Computed values

When a thin (101̄0)-oriented layer of Ca₂Cu₃ (ca. 11 Å thick, outermost calcium exchanged for strontium) is calculated with DFT (r2SCAN), the electron work function is 2.8 eV. When the (110) ordered Hf₀.₅Zr₀.₅Si surface in P4/mmm (t_film = 10.6 Å) is calculated with DFT (r2SCAN), the electron work function is 4.5 eV.